Q: What does r²SCAN+D3(BJ)-ATM give for a neutral In-site vacancy (VIn) (next to 12 Cu and 4 In) in Cu$_8$In$_3$Sn [P3m1] (supercell of 36 atoms)?
A: The density of states within about 0.4 eV of the Fermi energy is 0.265 states/eV per atom.

Task: estimate the MACE-MPA-0 (machine-learned potential) result for RhCu$_4$Ag$_4$ [I4/mmm].
Answer: E$_{form}$ 0.14 eV atom⁻¹

Q: What does PET-OMAD-S (machine-learned potential) give for the (010) surface of In4AlP2As3 [Cm] (6.3 Å film)?
A: The surface energy per unit area is 0.66 J/m².

Task: estimate the HSE06 result for the (10-10) surface of Y2Ni3Cu [P63/mmc] (4.4 Å film) (remark: doubtful: it includes the strain energy of another functional's geometry).
Answer: surface energy per unit area 1.21 J/m²

Task: estimate the evGW0@r²SCAN result for Cd-site Hg (HgCd) (site 3 of 4) in Cd$_7$ZnS$_8$ [Imm2] (sublattice concentration 1/14) (remark: doubtful: the step to a band edge, which was taken from another method's bands, may not hold here).
Answer: calculated largest E$_g$ near the Fermi energy 0.749 eV and calculated HOMO-LUMO energy gap ΔE$_{HL}$ 0.749 eV

Q: What does HSE06 give for In3GaSb3As [Pm] (remark: doubtful: the gap is so narrow that the bands may be inverted)?
A: The direction-averaged hole mass m$_h$ (harmonic mean) is 0.238 m_e.

Task: estimate the MACE-MPA-0 (machine-learned potential) result for MnFeS$_3$ [P2$_1$/m].
Answer: G$_H$ 37.30 GPa, Young's modulus (Voigt–Reuss–Hill average) 91.63 GPa, VRH Poisson's ratio 0.228, polycrystalline longitudinal sound velocity 4.897 km/s, transverse wave speed c$_T$ in a polycrystalline solid 2.906 km/s and elastic-constant Debye temperature T$_D$ 383.7 K

Q: What does MS1 give for Sr substituting for Cs in CsKPdH4 [I-4m2] (1 in 4) (remark: doubtful)?
A: The total spin magnetic moment of the cell is 0.135 μ_B and the highest spin moment of any atom is 0.008 μ_B.